Simulation summary

Crystal & Symmetry & Theory & Result \\
\hline
Mg6Au5Sn & Immm & r2SCAN & interband ε2 (3 eV) 2.9; interband ε2 (5 eV) 3.3 \\
Mg2NiGe & P63/mmc & r2SCAN & interband ε2 (0.5 eV) 24; interband ε2 (0.75 eV) 15; interband ε2 (1 eV) 10; interband ε2 (1.25 eV) 12; interband ε2 (1.5 eV) 22; interband ε2 (2 eV) 22 \\
monoclinic Ge$_4$Pd$_3$Pt & Pm, monoclinic & r2SCAN & interband ε2 (3 eV) 15; interband ε2 (5 eV) 9.7 \\
Ca2PdAu3Al4 & P-4m2 & r2SCAN & interband ε2 (0.5 eV) 73; interband ε2 (0.75 eV) 82; interband ε2 (1 eV) 47; interband ε2 (1.25 eV) 25; interband ε2 (1.5 eV) 19; interband ε2 (2 eV) 10 \\
orthorhombic B$_3$ScTi & Cmcm, orthorhombic & r2SCAN & interband ε2 (3 eV) 12; interband ε2 (5 eV) 7.7 \\
Ca3Ag7Ga4 & C2/m & r2SCAN & interband ε2 (0.5 eV) 87; interband ε2 (0.75 eV) 60; interband ε2 (1 eV) 40; interband ε2 (1.25 eV) 31; interband ε2 (1.5 eV) 25; interband ε2 (2 eV) 15 \\
BaPd2Ga2Al & Cmcm & r2SCAN & interband ε2 (3 eV) 11; interband ε2 (5 eV) 6.0 \\
hexagonal Al$_3$AuMg$_3$Si$_2$ & P$\bar{6}$2m, hexagonal & r2SCAN & interband ε2 (3 eV) 34; interband ε2 (5 eV) 6.0 \\